Simulation summary

| Crystal | Space group | System | Theory | Remark | Result |
|---|---|---|---|---|---|
| Sr$_2$Pt$_4$Zn$_3$Ga | P$\bar{4}$m2 | $\mathrm{Ga_{Zn}}^{×}$ defect (4-fold site), 30-atom host supercell, chemical potentials taken from the elemental phases | GGA-PBEsol | - | formation energy -0.43 eV |
| Fr$_2$CdTe$_2$ | Ibam | - | HSE | - | calculated largest eigenvalue gap in the neighborhood of the Fermi level 2.366 eV; calculated HOMO-LUMO energy gap ΔE$_{HL}$ 2.366 eV |
| Rh$_3$Cu$_7$ | C2/m | - | HSEsol | - | DOS near E$_F$ (about ±0.2 eV) 0.515 states/eV per atom |
| La$_8$Ir$_3$Te$_4$Se | R$\bar{3}$m | $\mathrm{La_{i}}^{×}$ defect, 32-atom simulation cell | vdW-DF2 | - | DOS near E$_F$ (about ±0.4 eV) 0.759 states/eV per atom |
| La$_2$IrIn$_8$ | Cmmm | $\mathrm{Sr_{La}}$ defect, 1 out of 6 | r2SCAN+SOC | doubtful: it includes the strain energy of another functional's geometry | energy of substitution 0.88 eV |
| CoNiCu$_4$(11$\bar{2}$0) | P3m1 | film 6.2 angstroms in thickness | GGA-PBEsol | - | magnetic moment 0.40 μ_B/atom |
| Pt$_3$AuZn$_2$ | P4/mmm | - | HSE | doubtful: it includes the strain energy of another functional's geometry | ΔH$_f$ -0.49 eV per atom |
| ZrTiNb2Mn8 | P3m1 | - | HSE | doubtful: the cell isn't fully relaxed | DOS near E$_F$ (about ±0.4 eV) 0.760 states/eV per atom |
| LuH$_2$O$_2$Cl(010) | P2$_1$/m | film 6.9 angstroms in thickness | HSE12 | - | electron affinity 2.11 eV |
| Pb$_4$SnSe$_2$Te$_3$(010) | Imm2 | film 12.6 angstroms in thickness | r²SCAN | - | electron affinity 3.31 eV |
| SrY$_2$Te$_4$ | P2/m | $\mathrm{H_{i}}^{×}$ defect, 28-atom host supercell, chemical potentials taken from the elemental phases | r²SCAN | - | formation energy 1.74 eV |
| M'-type GdTaO$_4$ | - | $\mathrm{Mo_{Ta}}$ defect, 25% Mo doping | HISS | doubtful | calculated largest eigenvalue gap in the neighborhood of the Fermi level 2.931 eV |
| Ni$_6$AuZn$_5$ | P2/m | - | r2SCAN+rVV10 | - | DOS near E$_F$ (about ±0.4 eV) 0.423 states/eV per atom |
| SiGeN$_4$ | P2$_1$/c | - | r²SCAN | - | average volume per atom 7.9 Å^3/atom |
| SrTa$_2$O$_6$ | C2/m | - | HSE | - | lattice parameter a 10.01 angstrom; cell length b 3.865 angstrom; unit cell dimension c 7.576 angstrom; mass per unit volume 6.830 g/cm3; average nearest-neighbor distance 1.943 angstrom; conventional-cell β 115.2 ° |
| CaAuBi$_2$ | P4/nmm | $\mathrm{V_{Au}}^{×}$ defect, 32-atom simulation cell | r2SCAN+D3(BJ)-ATM | - | DOS near E$_F$ (about ±0.4 eV) 0.515 states/eV per atom |